First-principles data

## amorphous InGaZnO4 with a surface OH density of 6.9 nm⁻², surface O atom (bonded to H, Ga and In; donating an H bond to O; 2.7 Å below the surface's top heavy atom)
r2SCAN ΔSCF on r2SCAN+rVV10 geometries results
remark: its lab check passed, but had no case like this; one small patch, and a learned potential made the glass; the surface is metastable, as it has a lower form
vacuum-referenced O 1s core-level binding energy calibrated against one experimental peak: 535.99 eV
binding energy offset of the oxygen 1s photoemission peak from the substrate's own peak: 1.44 eV
initial-state contribution to the O 1s core-level shift relative to the substrate peak: 0.50 eV
relaxation contribution to the O 1s chemical shift with respect to the substrate peak: 0.94 eV

## hydroxylated α-Al2O3(0001) (15.3 bridging OH/nm²), O atom (in C9H21O3Ti; bonded to C and Ti; accepting an H bond from O; one of 3 alike) of the adsorbed product of the step O-H* + Ti(OiPr)4 → O-Ti(OiPr)3* + iPrOH, coverage = 0.73/nm2
HSE06 ΔSCF on r2SCAN+rVV10 geometries results
remark: its lab check passed, but had no case like this; the product may have lower forms
E_B(O 1s) (adsorbate-free surface E_vac = 0, calibrated to one experimental line): 534.85 eV
binding energy offset of the oxygen 1s photoemission peak from the substrate's own peak: 0.69 eV

## Si(100)-(2×1), with one F on each dimer atom, O atom (bonded to 2 Si of the surface) of reacted N2O (split into N2 (with no bond to the surface) and O (on Si)), coverage 0.85 per nm²
HSE06 ΔSCF on r2SCAN+rVV10 geometries results
remark: other products may be lower
E_B(O 1s) (adsorbate-free surface E_vac = 0, calibrated to one experimental line): 537.86 eV

## (101) face of alpha-cristobalite SiO2 carrying 4.9 hydroxyls per square nanometre as single silanols, surface O atom (bonded to Si, and to B of the adsorbate; 0.3 Å below the adsorbate-free surface's top heavy atom) beside the adsorbed product of the step O-BCl2* + H2O → O-BCl(OH)* + HCl (earlier: BCl3 binds at O-H and loses Cl as HCl), coverage = 0.61/nm2
r2SCAN ΔSCF on r2SCAN+rVV10 geometries results
remark: its lab check passed, but had no case like this; the product may have lower forms
E_B(O 1s) (adsorbate-free surface E_vac = 0, calibrated to one experimental line): 538.45 eV
binding energy offset of the oxygen 1s photoemission peak from the substrate's own peak: 0.48 eV
initial-state contribution to the O 1s core-level shift relative to the substrate peak: 0.31 eV
relaxation contribution to the O 1s chemical shift with respect to the substrate peak: 0.17 eV